Computed values

Compound & Functional & Work of separation per unit area [J m⁻²] & Shortest interatomic distance across the interface [Å] & Interface dipole (ID) [eV] \\
\hline
Bi$_2$S$_3$(100) [Pnma] with an AgInS$_2$(110) [I$\bar{4}$2d] overlayer & r2SCAN+rVV10 & 0.452 & 2.59 & 0.761 \\